Computed values

Crystal	Symmetry	experiment	Theory	AFQMC cohesive energy [eV/atom]	Ratio of the correlation contribution to the total cohesive energy [%]
AgCuIBr	R3m	-	AFQMC on cohesion (with the RPA's size correction)	2.73	48
ZnAl2C2	R-3m	-	AFQMC on cohesion (with the RPA's size correction)	4.72	36
cubic AlSb	-	cohesive energy = 3.6 eV per atom	AFQMC on cohesion (with the RPA's size correction)	3.48	46